Simulation summary

The band of the O-H stretch of OH bonded to Si (2 modes per cell) at the reacting site after the step O-H* + O-HfCl3* → (O)2HfCl2* + HCl (earlier: HfCl4 binds at O-H and loses Cl as HCl) on SiO₂ (amorphous, surface OH: 4.1 nm⁻²) (simulation cell of 1.5 nm²) was studied in DFT (PBEsol) (remark: not checked against measurements; one small patch, and a learned potential made the glass; the product may have lower forms; rough, from few k-points), where its I_IR per cell (in-plane, x + y) equals 300 km/mol.